DFT results

monoclinic AlBa₂H₂InSn₂ in Pm
functional: vdW-DF-C09
remark: doubtful: it includes the strain energy of another functional's geometry
energy of mixing from BaInSnH and BaAlSnH in the P3m1 structure: 1.641 meV/atom